| formula | functional | E_form [eV atom⁻¹] | measured |
|---|---|---|---|
| CoCr₂O₄ spinel | r2SCAN+U | -2.13 | formation enthalpy = -1437.5 kJ/mol (298.15 K) |